Simulation summary

- Ga1 Ru2 Sc4 Sn1 in R$\bar{3}$m: r²SCAN abs(C$_Q$) for Ga 0.491 MHz, highest zero-field quadrupole resonance frequency of the Ga nuclei 0.246 MHz, electric field gradient V$_{zz}$ at Sn 0.57 ×10²¹ V/m², EFG asymmetry parameter η at the Sn site 0.00
- Al1 In5 Sr1 in P4/mmm: r²SCAN imaginary part of the interband dielectric function at 0.5 eV 129, imaginary part of the interband dielectric function at 0.75 eV 56, imaginary part of the interband dielectric function at 1 eV 42, imaginary part of the interband dielectric function at 1.25 eV 36, imaginary part of the interband dielectric function at 1.5 eV 28, imaginary part of the interband dielectric function at 2 eV 16
- C15H18O5S2 in Cc: r2SCAN with spin–orbit coupling magnitude of the valence-band spin splitting 0.00 meV, spin splitting of the conduction band 0.00 meV
- Ag1 Al1 Mg1 in Pnma: r²SCAN mean Bader charge on magnesium atoms 1.56 e, mean Bader charge on silver atoms -2.16 e, mean Bader charge on aluminum atoms 0.60 e
- O3 Pb1 Ti1 in R$\bar{3}$c: r²SCAN calculated minimum vertical gap between the valence and conduction bands 1.87 eV, calculated SOC-corrected band gap 1.83 eV
- Ag1 O5 Sb1 Si1 in Pnna: r²SCAN mean atoms-in-molecules (AIM) basin volume for Ag 23.4 Å^3, mean atoms-in-molecules (AIM) basin volume for Sb 8.5 Å^3, mean atoms-in-molecules (AIM) basin volume for Si 2.8 Å^3, mean atoms-in-molecules (AIM) basin volume for O 14.6 Å^3
- B1 Ni2 Pd1 in Cmcm: r²SCAN imaginary part of the interband dielectric function at 0.5 eV 95, imaginary part of the interband dielectric function at 0.75 eV 63, imaginary part of the interband dielectric function at 1 eV 42, imaginary part of the interband dielectric function at 1.25 eV 35, imaginary part of the interband dielectric function at 1.5 eV 28, imaginary part of the interband dielectric function at 2 eV 18
- Ag1 In1 Sc1 Sn1 in Pmmm: r²SCAN electronic DOS at the Fermi energy 0.32 per eV per atom
- Rb1 S3 Te1 in P$\bar{1}$: r2SCAN+rVV10 elastic modulus c$_{45}$ -1.0 GPa, elastic modulus c$_{46}$ 2.1 GPa, elastic modulus c$_{56}$ -0.3 GPa
- Rb2KAu3Bi2 in R-3m: r2SCAN+rVV10 energy separation between the two highest valence bands 0.13 eV
- S3 Sb1 Sc1 in P2$_1$/m: r2SCAN+rVV10 elastic modulus c$_{46}$ 0.1 GPa
- Cu2 La1 Sc1 Si2 in P$\bar{3}$m1: r²SCAN ΔE$_f$ -0.69 eV per atom
- RbH$_2$PO$_4$·H$_2$O in P2$_1$/c: r²SCAN effective mass of holes in a direction inclined at 15° to [10$\bar{1}$] 28 m_0
- B1 Ca1 Fe2 Si2 in P4/mmm: r²SCAN net spin moment 0.00 μB per atom
- Hf2CrCo3 in R-3m: r²SCAN mean atoms-in-molecules (AIM) basin volume for Hf 14.2 Å^3, mean atoms-in-molecules (AIM) basin volume for Cr 12.9 Å^3, mean atoms-in-molecules (AIM) basin volume for Co 14.6 Å^3
- Au6 Ga1 Zn6 in P6/mmm: r²SCAN mean atoms-in-molecules (AIM) basin volume for Au 21.0 Å^3, mean atoms-in-molecules (AIM) basin volume for Zn 11.7 Å^3, mean atoms-in-molecules (AIM) basin volume for Ga 16.6 Å^3
- Cu1 Ir1 Mg3 Rh1 Y3 in P$\bar{6}$: r²SCAN Y 4d partial density of states at the Fermi level per eV per Y atom 0.91, Rh 4d partial density of states at the Fermi level per eV per Rh atom 0.35, Ir 5d partial density of states at the Fermi level per eV per Ir atom 0.30, Cu 3d partial density of states at the Fermi level per eV per Cu atom 0.075
- Al8 Pd1 Ti2 in P4/mmm: r²SCAN Ti 3d partial density of states at the Fermi level per eV per Ti atom 1.46, Pd 4d partial density of states at the Fermi level per eV per Pd atom 0.13, Al 3p partial density of states at the Fermi level per eV per Al atom 0.22
- Au1 Hf4 Zn1 in P4/mmm: r²SCAN ΔE$_f$ -0.34 eV per atom
- Cu1 In5 S8 in F$\bar{4}$3m: r²SCAN bulk modulus 76 GPa
- Au5 In2 Sb2 in P$\bar{1}$: r²SCAN number of 5s electrons per antimony atom in filled states 1.8, E$_F$-referenced center of mass of the occupied Sb 5s partial DOS -9.30 eV, number of 5p electrons per antimony atom in filled states 3.3, E$_F$-referenced center of mass of the occupied Sb 5p partial DOS -3.49 eV
- Ge3 Ni4 Ti1 Y2 in P$\bar{4}$m2: r²SCAN volume 16.0 A^3/atom
- C$_{10}$H$_8$N$_{12}$O$_2$Zn$_2$ in C2/c: r2SCAN+rVV10 effective mass of electrons 5.80 m_0
- Ba2 Ga5 Ir2 in P4/mmm: r²SCAN imaginary part of the interband dielectric function at 3 eV 13, imaginary part of the interband dielectric function at 5 eV 7.3